Simulation summary

1. ZrO₂ + 6.25 at.% Sn (cation basis), orthorhombic Pbca, antipolar, on a (001) polar-phase template at -2% epitaxial strain, in its own energetically favored orientation, one Zr₃₀Sn₂O₆₄ quasirandom configuration: DFT (LDA) (remark: not checked against measurements) calculated electronic band gap (counting any defect levels) 3.61 eV
2. Be-doped polar orthorhombic ZrO₂ (Pca2₁) with Be on 3.12% of cation sites and charge-compensating vacancies on 1.56% of O sites, +2% biaxially strained (111) film, disorder represented by a single Zr₃₁BeO₆₃ SQS, concerted polarization flip along the tetragonal pathway: HSE06 on r2SCAN+rVV10 geometries calculated electronic band gap (at the transition state) 5.48 eV
3. wurtzite GaN with Mg on 16.7% of the cation sites and Ti on 16.7% of the cation sites, (0001) film at 0% biaxial strain, one quasi-random Ga32Mg8Ti8N48 cell, lowest unconstrained path found for polarization reversal in 48 formula units: HSE06 on r2SCAN+rVV10 geometries calculated electronic band gap (at the transition state) 2.63 eV
4. Se-for-anion substituted Pca21 ZrO₂, 3.12% of the anion sites, shift-across path via Pbcm (O crosses the cation planes), homogeneous reversal, Zr₃₂O₆₂Se₂ cell, zero stress: HSE06 on r2SCAN+rVV10 geometries calculated electronic band gap (at the transition state) 3.05 eV
5. antipolar orthorhombic (Pbca) HfO2 with Y on 6.25% of the cation sites and Ta on 6.25% of the cation sites, clamped to the polar phase's (001) plane at +2% biaxial strain, in its own lowest orientation, one quasi-random Hf28Y2Ta2O64 cell: DFT (PBEsol) (remark: not checked against measurements) calculated electronic band gap (counting any defect levels) 3.62 eV
6. perovskite-phase BaTiO₃ with La occupying 1 of the Ba sites and Sc occupying 1 of the Ti sites in 8 formula units, one special quasirandom structure, stress-free, space group R3m: HSE06 on r2SCAN+rVV10 geometries (remark: not checked against measurements) calculated electronic band gap 3.87 eV
7. bilayer of GaSe-type Ga2SSe (S-Ga-Ga-Se from the bottom) in AbbA BccB stacking, atomic planes listed from the bottom, A/B/C for anions and a/b/c for cations: HSE06 on r2SCAN+rVV10 geometries (remark: not checked against measurements) calculated electronic band gap 2.59 eV
8. perovskite SrHfO3 with 1 Bi for Sr and 1 Li for Sr in 8 formula units, lowest arrangement found, stress-free, space group Pm: r2SCAN+rVV10 (remark: not checked against measurements) calculated electronic band gap 4.52 eV
9. antipolar o-phase of ZrO₂ with space group P 2_1/b 2_1/c 2_1/a (Pbca), coherent with the (011) plane of the polar phase at -3% biaxial strain, in its own most stable orientation: HSE06 on r2SCAN+rVV10 geometries (remark: not checked against measurements) calculated electronic band gap 5.49 eV
10. Ga-doped polar orthorhombic ZrO₂ (Pca2₁) with Ga on 6.25% of cation sites and charge-compensating vacancies on 1.56% of O sites, ε = +1% (biaxial), (001) film, Zr₃₀Ga₂O₆₃ SQS supercell, uniform P reversal, spacer and polar layers trading places: HSE06 on r2SCAN+rVV10 geometries calculated electronic band gap (at the transition state) 5.15 eV
11. AlN:Mg,Zr (16.7 and 16.7 cat%, respectively), layered hexagonal structure with the layers fixed flat, on a wurtzite-phase (0001) template at 0% epitaxial strain, single quasirandom Al₃₂Mg₈Zr₈N₄₈ supercell: DFT (LDA) (remark: the same calculation in HSE06 missed its lab check) calculated electronic band gap (counting any defect levels) 0.57 eV
12. an SnS-type monolayer of SiS, relaxed from a polar start: DFT (LDA) (remark: not checked against measurements; another form is lower than the polar one) calculated electronic band gap 1.08 eV
13. wurtzite ZnO with Ca on 8.33% of the cation sites, (0001) film at -2% biaxial strain, one quasi-random Zn44Ca4O48 cell, lowest unconstrained path found for polarization reversal in 48 formula units: HSE06 on r2SCAN+rVV10 geometries calculated electronic band gap (at the transition state) 2.73 eV
14. double-layer WSSe with AbA BcB stacking order and S-terminated outer surfaces (planes S, W, Se, Se, W, S), under a normal load of 2 GPa, stacking sequence read from the bottom, uppercase = anion: HSE06 on r2SCAN+rVV10 geometries (remark: not checked against measurements) calculated electronic band gap 1.90 eV
15. Zn-Hf co-doped wurtzite AlN with 8.33% Zn and 8.33% Hf on the cation sites, (0001) film, in-plane biaxial strain +2%, a single quasi-random Al₄₀Zn₄Hf₄N₄₈ configuration: DFT (LDA) (remark: the same calculation in HSE06 missed its lab check) calculated electronic band gap (counting any defect levels) 2.45 eV
16. Pca2₁ HfO₂ with Sc on 6.25% and Mo on 3.12% of the cation sites, zero stress, single Hf₂₉Sc₂MoO₆₄ SQS, homogeneous polarization switching via the tetragonal phase: HSE06 on r2SCAN+rVV10 geometries calculated electronic band gap (at the transition state) 3.46 eV